* Al substituting for Hf near the a-HfO2/a-Al2O3 interface, d = 1.1 Å from interface 2 into a-HfO2, local coordination 6 × O: r2SCAN meta-GGA (remark: one site in one model; includes a wider rearrangement of the stack; involves a charge at which the stack's own anions bond to each other; not converged with the cell's size; the same calculation in HSE06 missed its lab check) effective correlation energy U for defect charge q = 0 0.24 eV
* the reaction CH3NH2* → CH3* + NH2* on Si-terminated Mo5Si3(110): harmonic transition-state theory on r²SCAN+rVV10//rev-vdW-DF2 (remark: the same calculation in rev-vdW-DF2 missed its lab check on barriers; only an estimate, as no saddle converged) log10 k_fwd (s⁻¹) at 200 °C -2.6, log10 k_fwd (s⁻¹) at 300 °C 0.2, log10 k_fwd (s⁻¹) at 400 °C 2.2, log10(k_rev/s⁻¹) at 300 °C, per site at unit coverages -10.3, log10 of the probability of reaction per surface impingement from the gas at 300 °C -6.9
* the aqueous cleavage of the Si-H bond of Si(OH)-H on an edge of a ten-atom cage cut from silicon and capped with H, as on a (100) face (a cluster model of silicon) by OH⁻ with N(CH3)4⁺, 3 further explicit waters, etchant at 1 mol/L, its parts already together, an alternative to the lowest path found, associative path: LC-ωPBE-D3(BJ)/SMD//B3LYP-D4 (remark: this method missed its lab check) Δ‡G at 25 °C (greatest increase from the reactants or any preceding local minimum) 53.6 kJ mol⁻¹
* HfO4Zr (space group Pc), F-C pair (F_O–C_O), polar orthorhombic, alternating Hf and Zr (001) layers, -2 charge state, spin 1/2, occupying the O site coordinated by 1 Hf and 2 Zr (average distance 2.11 Å) and the O site coordinated by 2 Hf and 2 Zr (average distance 2.19 Å), near-C1 point symmetry: r²SCAN on HSE06 geometries integrated spin density summed over all C sites 0.00 electrons, integrated spin density summed over all F sites 0.02 electrons, integrated spin density summed over all Hf sites 0.14 electrons, integrated spin density summed over all O sites 0.29 electrons, integrated spin density summed over all Zr sites 0.56 electrons
* (001)-oriented polar orthorhombic Hf0.5Zr0.5O2 (space group Pca2_1) between short-circuited (0001)-oriented hafnium electrodes, 8 cation planes thick, ordered alloy, hcp Hf strained to fit the film, abrupt single-domain model, polarization counted from cubic fluorite, polarized from bottom to top, with one O moved from the film's outermost layer into the electrode at the bottom interface, one per 79 Å², neutral cell: r²SCAN+rVV10 (remark: not checked against measurements; the electrode is strained by up to 5.1%) defect-induced change in total Bader electron population of the bottom electrode's host atoms -0.41, Bader electron transfer from the defect to the top electrode atoms -0.10, Bader charge on the moved O atom -1.47 e, distance of the displaced O past the first metallic plane of the electrode 1.23 Å
* monoclinic ZrO2 (space group P21/c), C on O's site next to Si on Zr's site, charge +1, spin 1/2, on the O site with 4 Zr at a mean 2.21 Å, about C1 symmetry, nucleus: O with 3 Zr at 2.06 to 2.18 Å, 2.86 Å from the atom with the most spin: r²SCAN on HSE06 geometries (remark: this charge is never the stable one) e²qQ/h for ¹⁷O 0.93 MHz, Voronoi atomic spin population ρ 0.011 electrons
* rutile GeO2 (space group P42/mnm), Ir atom occupying a Ge lattice site, under the most favourable growth conditions for the dopant, Δμ_Ir = -0.66 eV and Δμ_Ge = -3.25 eV relative to the elemental phases: r²SCAN with HSE06 band edges (remark: the defect may not keep this charge in a larger cell; not checked against measurements) formation energy (charge +3, Fermi level at VBM) -1.40 eV
* La substituting for Si near the interface between Si4O5N2 and Si(001), a-Si4O5N2 side, 1.5 Å from interface 2, local coordination 1 N + 3 O: HISS (remark: one site in one model; one charge is only metastable; the same calculation in HSE06 missed its lab check) thermodynamic charge-state transition energy (+1/0) from the top of the silicon valence band -0.21 eV
* OH-covered SiO2 (101) surface (α-cristobalite model) with 4.9 (Si-O)3Si-OH groups per nm², etch step (*O)3Si(OH) + HF(g) + NH3(g) → (*O)3SiF + H2O(g) + NH3(g) (HF replacing OH, with NH3 as the proton's relay), 1.63 nm^2 surface supercell: RPBE//r²SCAN+rVV10 (remark: not checked against measurements) reaction energy ΔE = E(separated products) − E(separated reactants) -0.43 eV, reaction energy before product desorption, relative to the separated reactants -0.96 eV, total desorption energy of both gaseous products 0.52 eV
* H-terminated Si0.5Ge0.5(100)-(2×1) with one H per dimer atom, etch step (*Ge)2(*SiH)Ge• + F2(g) → (*Ge)2(*SiH)GeF + F(g) (the dangling bond taking F from F2), supercell cross-section 1.22 nm²: rev-vdW-DF2//r²SCAN+rVV10 (remark: not checked against measurements; one random arrangement of the alloy; other bonds change too) reaction energy ΔE_r (free reactants → free products) -2.71 eV, energy of the adsorbed products relative to the separated reactants -6.61 eV, desorption energy E_des of the volatile product 3.90 eV
* the reaction Ti(CH3)Cl3* + H* → TiCl3* + CH4* on Si/Ti-terminated Ti5Si3(0001): harmonic transition-state theory on r²SCAN+rVV10//rev-vdW-DF2 (remark: the same calculation in rev-vdW-DF2 missed its lab check on barriers; run without spin, with rev-vdW-DF2's change with spin added; the program warned about an electronic state; a much lower path may exist) log10(k_f/s⁻¹) at 200 °C, per site at unit coverages -9.1, log10(k_f/s⁻¹) at 300 °C, per site at unit coverages -5.2, log10(k_f/s⁻¹) at 400 °C, per site at unit coverages -2.5, log10(k_rev/s⁻¹) at 300 °C, per site at unit coverages -6.9
* cyclo[CH(O)CHCHCHCHCH]* + O* → cyclo[CCHCHCH(O)CHCH]* + OH* on Ir(100): harmonic transition-state theory on RPBE//rev-vdW-DF2 (remark: the barrier may be too low, as DFT didn't follow the whole path; a lower minimum lies just before the saddle) log10(k_f/s⁻¹) at 200 °C, per site at unit coverages 0.1, log10(k_f/s⁻¹) at 300 °C, per site at unit coverages 2.3, log10(k_f/s⁻¹) at 400 °C, per site at unit coverages 3.9
* CW (space group P-6m2), WC structure, under uniaxial tensile stress along [0001]: r2SCAN meta-GGA transverse strain perpendicular to the loading direction and to [2-1-10] at 1% tensile strain -0.2 %, transverse strain perpendicular to the loading direction and to [2-1-10] at 2.5% tensile strain -0.4 %, transverse strain perpendicular to the loading direction and to [2-1-10] at 5% tensile strain -0.8 %, transverse strain perpendicular to the loading direction and to [2-1-10] at 7.5% tensile strain -1.1 %, transverse strain perpendicular to the loading direction and to [2-1-10] at 10% tensile strain -1.5 %, transverse strain perpendicular to the loading direction and to [2-1-10] at 12.5% tensile strain -1.8 %
* monoclinic (P21/c) HfO2 with Mg on 3.12% of the cation sites and Nb on 6.25% of the cation sites, stress-free, one quasi-random Hf29Nb2MgO64 cell: HSE06 hybrid DFT (remark: not checked against measurements) minimum pseudocubic lattice parameter 5.112 Å, median of the three pseudocubic lattice parameters 5.160 Å, longest cell edge in the pseudocubic setting 5.295 Å
* rearranged form of amorphous HfO2 with F, then modified (O replaced by 2 F: 3.3 per nm²), recoil ejection of HfF from the surface, 15.31 eV recoil of HfF as a whole along the outward surface normal, 1 Hf-O and 5 Hf-F bonds to the surface, Hf 2.21 Å below the highest atom, 1.19 nm² cell, 0 K, single trajectory, departing fragment = kicked atoms plus any ligands still attached, minus any atoms that broke away: r²SCAN molecular dynamics (remark: may be off, as the trajectory didn't conserve energy well; a learned potential made the glass) m_sph of the departing fragment at t = 14.71 fs 0.00 Bohr magnetons, m_sph of the departing fragment at t = 27.47 fs 0.00 Bohr magnetons, m_sph of the departing fragment at t = 46.53 fs 0.00 Bohr magnetons, m_sph of the departing fragment at t = 65.2 fs 0.00 Bohr magnetons, m_sph of the departing fragment at t = 88.45 fs 0.00 Bohr magnetons, m_sph of the departing fragment at t = 114.45 fs 0.00 Bohr magnetons
* clean anatase-TiO2(101) slab, O atom (in C3H7O; bonded to C, and to Ti of the surface) of the adsorbed product of the step Ti(OiPr)4 → Ti(OiPr)3* + OiPr*, 0.86 nm⁻² coverage: r²SCAN+rVV10 (remark: the product may have lower forms) O–C bond length 1.42 Å, bond length between adsorbate O and surface Ti 1.79 Å, perpendicular height above the outermost heavy atom of the adsorbate-free substrate 1.3 Å
* Si(111), with one H on each top Si atom, etch step (*Si)3Si• + ClF3(g) → (*Si)3SiF + ClF2(g) (the dangling bond taking F from ClF3), 1.15 nm² cell: HSE06-D3(BJ)//r²SCAN+rVV10 (remark: not checked against measurements; a structure isn't fully relaxed; other bonds change too) reaction energy ΔE_r (free reactants → free products) -3.64 eV
* amorphous Ga-Zn-O with Ga:Zn = 1:1, O atom (bonded to 1 Ga and 3 Zn at 1.84 to 2.11 Å) (the lower in coupling of 2 such), defect-free, melt-quenched sample 7: HSE06 on r²SCAN geometries (remark: such values missed their lab check; a learned potential made the glass) ¹⁷O QCC (C_Q) -2.79 MHz
* amorphous In-Ga-O with In:Ga = 1:1, O atom (bonded to 3 In and 1 Ga; 3.36 Å from the defect) at an O vacancy with one H 2.1 Å away (charge -1; as H on metal; the missing O was bonded to 1 In and 2 Ga; the metals nearest to the vacant site are Ga at 1.4 Å, In at 1.7 Å, Ga at 2.5 Å, Ga at 3.4 Å and Ga at 3.4 Å): r2SCAN meta-GGA (remark: such values missed their lab check; a learned potential made the glass; the structure isn't a minimum in HSE06; metals trap two of the electrons, and in HSE06 such forms are almost never as stable as charge +1) ¹⁷O QCC (C_Q) 1.70 MHz, η_Q 0.78
* fluorine interstitial (F_i) in amorphous Ga-Zn oxide with Ga:Zn = 5:1: HISS (remark: a learned potential made the glass; not checked against measurements; a lower hop is often missed; one hop doesn't show how mobile it is) σ over sites of the minimum single-hop migration barrier, F at q = -1 0.34 eV
* GaN, Mn-In pair (Mn_Ga–In_Ga), charge +1, spin 3/2, about C1 symmetry, nucleus: In with 4 N at 2.09 to 2.16 Å, part of the defect, 3.21 Å from the atom with the most spin: DD-PBE0 on HSE06 geometries quadrupolar coupling constant C_Q of ¹¹⁵In 118 MHz, Voronoi atomic spin population ρ 0.006 electrons
* Al3Sc (space group Pm-3m), vacancy-H pair (Vac_Sc–H_i), in a hole beside the vacant site: GGA-PBEsol (remark: not checked against measurements) formation energy above that of the most favorable H site, at the Al-rich extreme where the formation energy of a native defect falls to zero 0.00 eV, formation energy above that of the most favorable H site, at the Sc-rich extreme where the formation energy of a native defect falls to zero 2.38 eV, formation energy relative to the most stable H site, at the midpoint of the chemical potential range 1.11 eV
* c-AsB, C-C pair (C_As–C_As), charge 0, Cs symmetry, local vibrational mode: the 5th highest of 12 found about its light atoms, mainly a stretch of B-C, in a phonon gap: r2SCAN meta-GGA (remark: the structure may be metastable in r2SCAN; further local modes may be missing) kinetic energy distribution (KED) fraction for one boron atom 1.81 Å from the defect's carbon 0.71, E_kin(atom)/E_kin(mode) for the defect C closer to its nearest B 0.14, squared amplitude of the normalised mass-weighted eigenvector on a B atom 1.73 Å from the defect C, larger of 2 such values 0.03, kinetic energy fraction of the mode localized on the smaller contributor of the 2 B neighbors at 1.73 Å from the defect C 0.03
* bixbyite O3Sc2, N atom occupying an O lattice site, spin state with total moment 1 μB for defect charge +4 and 2 μB for defect charge +3, metastable form of the defect at charge +3: r²SCAN + one-dimensional multiphonon theory with HSE06 coupling (remark: it has rearranged away from the named sites; one charge is never the lowest (negative U); a lower electronic state was found; from an extrapolated curve; other routes probably dominate; such values missed their lab check badly, and real capture can be far faster) direct non-radiative multiphonon capture cross-section for electrons at 300 K, defect initially in charge state +4 2.1e-15 cm²
* GaSb (space group F-43m), under uniaxial tension along [210], all other stress components relaxed: r2SCAN meta-GGA bond distance r_Ga–Sb (bond with the largest elongation, ε_tensile = 0%) 2.657 Å, bond distance r_Ga–Sb (bond with the largest elongation, ε_tensile = 1%) 2.665 Å, bond distance r_Ga–Sb (bond with the largest elongation, ε_tensile = 2.5%) 2.676 Å, bond distance r_Ga–Sb (bond with the largest elongation, ε_tensile = 5%) 2.698 Å, bond distance r_Ga–Sb (bond with the largest elongation, ε_tensile = 7.5%) 2.723 Å, bond distance r_Ga–Sb (bond with the largest elongation, ε_tensile = 10%) 2.751 Å
* formation of Ga(C2H4)(C2H5)2 and CH4 from Ga(C2H5)3 and CH3 via gas-phase abstraction: r²SCAN-D4//ωB97X-D3(BJ) enthalpy change of the reaction at 298 K -65.9 kJ mol⁻¹
* gaseous Al(C8H7F3NO2)3 (C8H7F3NO2 has SMILES Cc1nc(C=C([O-])C(F)(F)F)oc1C), from the crystal with space group Pbca, 8 formula units per primitive cell: rev-vdW-DF2 electric dipole moment 9.01 D, mean bond length ⟨d(Al–O)⟩ 1.875 Å, mean bond length ⟨d(Al–N)⟩ 2.041 Å
* amorphous Ga-Zn oxide (Ga:Zn = 1:2), O atom (bonded to 1 Ga and 3 Zn; 2.72 Å from the defect) at interstitial H (charge -1; as H on metal; nearest metals Zn at 1.7 Å, Zn at 1.7 Å, Zn at 2.6 Å, Ga at 2.7 Å and Zn at 2.7 Å): LAK on r²SCAN geometries (remark: such values missed their lab check; a learned potential made the glass; usually not the lowest form at this charge) ¹⁷O QCC (C_Q) 1.88 MHz
* pristine Ru(0001) slab, band of the skeletal bend at Ru bonded to C and 9 Ru (mixed with the skeletal bend at CH bonded to two C, Pt and Ru; skeletal bend at C bonded to three C and Pt; one mode per cell) at the reacting site after the step Pt(MeCp)Me3 → C9H15Pt* + H* (Pt(MeCp)Me3 dissociates at a C-H bond of the ring's methyl), supercell cross-section 1.0 nm²: r²SCAN+rVV10 (remark: such values missed their lab check in r2SCAN+rVV10; the product may have lower forms) vibrational frequency in the harmonic approximation 624 1/cm, harmonic frequency of the deuterated isotopologue (D replacing H) 594 1/cm
* monoclinic Ga2O3, In-Ca pair (In_Ga–Ca_Ga), charge state -1, at the Ga site coordinated by 6 O at 1.94–2.07 Å: r2SCAN meta-GGA (remark: such values missed their lab check) mean O 1s BE shift vs. defect-free bulk in the initial-state approximation (2 atoms 3.4 Å from the defect centre, higher-valued of 2 groups at this distance) -0.46 eV, O 1s binding energy shift relative to defect-free bulk in the initial-state approximation (single atom 3.5 Å from the defect centre) -1.13 eV
* AlN, vacancy-Mg pair (Vac_N–Mg_Al), charge -1, spin 1/2, about Cs symmetry, nucleus: Al with 3 N at 1.90 Å, with the most spin: HSE06 hybrid DFT (remark: the isotropic part lacks core polarization) aluminum-27 A-tensor principal value closest to zero 386 MHz, ²⁷Al principal hyperfine constant A_ii (middle in magnitude) 387 MHz, ²⁷Al principal hyperfine constant A_ii (largest in magnitude) 467 MHz
* AlInP2 (space group P-4m2), Gd atom occupying an Al lattice site: HSE06 hybrid DFT only thermodynamically stable charge state 0.00 e